DFT results

33R-SiC, +3% biaxial strain in the (0001) plane by HSE06 hybrid DFT → calculated smallest direct gap 4.017 eV; vs measured: unstrained SiC (cubic, F-43m): smallest direct gap 6.0 eV (300 K)
alpha-BeO, at 6 GPa by AK13 → calculated band gap 9.70 eV; vs measured: BeO (P63mc) at ambient pressure: band gap 10.6 eV
GaZnZr (F4̄3m), on the lattice of ZrCuGa by DFT-LDA → density of states within about 0.2 eV of the Fermi level 0.501 states/eV per atom, mean Fermi velocity 5.060 10⁵ m/s
PtNa₂I₂Br₄ (P1̄) by HSE06+D3(BJ) → formation energy -1.12 eV/atom